DFT results

1. ZnPd2Hf (112) surface (space group I4/mmm, no. 139): r2SCAN meta-GGA (remark: on (112), nearest to Hf and Zn) dissociative chemisorption energy of CH4 with fragments on neighbouring sites at the r²SCAN level -0.15 eV